{"formula": "ZrNb2O6", "sg": "P21/c, no. 14", "xc": "a learned potential, quasi-harmonic to first order, on a structure that the potential relaxed and DFT didn't", "α_L (directional avg., 300 K, ML potential) [ppm/°C]": 1.4, "mean linear thermal expansion coefficient from 300 to 1000 K predicted by a machine-learning potential [ppm/°C]": 2.4, "Grüneisen parameter γ at 300 K (MLIP)": 0.37, "thermal pressure coefficient αK_T at 300 K (MLIP) [MPa/K]": 0.98}
{"formula": "BiPtRhIrO6", "sg": "P2/m, no. 10", "xc": "a learned potential, quasi-harmonic to first order, on a structure that the potential relaxed and DFT didn't", "α_L (directional avg., 300 K, ML potential) [ppm/°C]": 5.2, "mean linear thermal expansion coefficient from 300 to 1000 K predicted by a machine-learning potential [ppm/°C]": 6.5, "Grüneisen parameter γ at 300 K (MLIP)": 1.31, "thermal pressure coefficient αK_T at 300 K (MLIP) [MPa/K]": 3.39}